Calculated properties

formula	symmetry	case	functional	remark	relative energy vs. Imm2 ordering [meV atom⁻¹]
monoclinic Y2Sc2InN5	C2, no. 5	-	HSE06	doubtful: it includes the strain energy of another functional's geometry	-4.772
monoclinic LaCoNiGa5	C2/m, no. 12	-	HSE12	doubtful: it includes the strain energy of another functional's geometry	-4.370
Cd3S2Te	Cm	P1 order	Stillinger-Weber (force field)	-	12.44
orthorhombic ordered PbSe0.75Te0.25	Cmmm, no. 65	-	vdW-DF3-opt1	doubtful: it includes the strain energy of another functional's geometry	-8.624